{"formula": "gaseous AlH(NEtMe)", "case": "name: (ethylmethylamido)hydridoaluminium", "xc": "PBE0-D3(BJ)//ωB97X-D3(BJ)", "remark": "not checked against measurements", "vertical ionization potential [eV]": 7.40, "adiabatic IP [eV]": 6.28, "vertical first electron affinity [eV]": 0.51, "adiabatic electron affinity [eV]": 0.99, "vertical photodetachment energy of the anion [eV]": 1.25}
{"formula": "gaseous HfCl3(dmp)", "case": "name: trichloro(3-dimethylaminopropyl)hafnium", "xc": "ωB97M-V//ωB97X-D3(BJ)", "remark": "not checked against measurements", "vertical ionization potential [eV]": 9.29, "adiabatic IP [eV]": 8.02, "adiabatic electron affinity [eV]": 0.38, "vertical photodetachment energy of the anion [eV]": 1.04}
{"formula": "gaseous NiF", "case": "name: nickel monofluoride", "xc": "PBE0-D3(BJ)//ωB97X-D3(BJ)", "remark": "not checked against measurements", "vertical ionization potential [eV]": 9.24, "adiabatic IP [eV]": 9.10}
{"formula": "gaseous HfMe2", "case": "name: dimethylhafnium", "xc": "r2SCAN-D4//ωB97X-D3(BJ)", "remark": "not checked against measurements; the spin-orbit correction may lower a closed shell slightly too much", "vertical ionization potential [eV]": 6.53, "adiabatic IP [eV]": 6.23, "vertical first electron affinity [eV]": 0.40, "adiabatic electron affinity [eV]": 0.42}